Computed values

Hf₄Ga₂CN (P-3m1, #164) (with the lattice vectors of Ti₄Ga₂CN) was studied in DFT (r2SCAN), where its resistivity from phonons at 300 K (in the basal plane) equals 17.25 μΩ cm, its resistivity from phonons at 300 K (along c) equals 20.07 μΩ cm, its electron-phonon coupling constant λ equals 0.287 and its electrons' mean free path at 300 K equals 9.306 nm.
Within DFT (PBEsol), Zr₄AlC₂As (P-6m2, #187) (with the lattice vectors of Zr₄SnC₂As) is found to have a resistivity from phonons at 300 K (in the basal plane) of 28.37 μΩ cm, a resistivity from phonons at 300 K (along c) of 84.97 μΩ cm, an electron-phonon coupling constant λ of 0.460 and an electrons' mean free path at 300 K of 4.541 nm.
Within DFT (r2SCAN), NiAl2 (I4/mcm) is found to have a resistivity from phonons at 300 K (in the basal plane) of 6.625 μΩ cm, a resistivity from phonons at 300 K (along c) of 13.35 μΩ cm, an electron-phonon coupling constant λ of 0.382 and an electrons' mean free path at 300 K of 13.05 nm.
Within DFT (r2SCAN), HfNi2Si2 (I4/mmm) (+2% uniaxial strain along [001]) is found to have a resistivity from phonons at 300 K (in the basal plane) of 15.84 μΩ cm, a resistivity from phonons at 300 K (along c) of 8.304 μΩ cm, an electron-phonon coupling constant λ of 0.287 and an electrons' mean free path at 300 K of 8.933 nm.
Within DFT (PBEsol), AlB2-type YB₂ (P6/mmm, #191) is found to have a resistivity from phonons at 300 K (in the basal plane) of 11.96 μΩ cm, a resistivity from phonons at 300 K (along c) of 14.44 μΩ cm, an electron-phonon coupling constant λ of 0.375 and an electrons' mean free path at 300 K of 10.17 nm. In experiments on YB2 (P6/mmm), the resistivity is 39 μΩ cm (single crystal, in the basal plane, 293 K) and the resistivity is 39 μΩ cm (298 K).
ordered Al₀.₅Ga₀.₅ (R-3m, #166) (with the lattice vectors of MgGa) was studied in DFT (PBEsol), where its resistivity from phonons at 300 K (in the basal plane) equals 12.46 μΩ cm, its resistivity from phonons at 300 K (along c) equals 10.58 μΩ cm, its electron-phonon coupling constant λ equals 1.523 and its electrons' mean free path at 300 K equals 5.261 nm.
ordered Mg₀.₅Zn₀.₅IrGa (P-3m1, #164) was studied in DFT (r2SCAN), where its resistivity from phonons at 300 K (in the basal plane) equals 15.99 μΩ cm, its resistivity from phonons at 300 K (along c) equals 34.81 μΩ cm, its electron-phonon coupling constant λ equals 0.563 and its electrons' mean free path at 300 K equals 6.241 nm.
ScAu₅ (P4/mmm, #123) was studied in DFT (r2SCAN), where its resistivity from phonons at 300 K (in the basal plane) equals 13.76 μΩ cm, its resistivity from phonons at 300 K (along c) equals 20.11 μΩ cm, its electron-phonon coupling constant λ equals 0.425 and its electrons' mean free path at 300 K equals 9.434 nm.